Calculated properties

ScCeI₄ [No. 10] by r²SCAN+rVV10 => formation energy per atom -1.38 eV atom⁻¹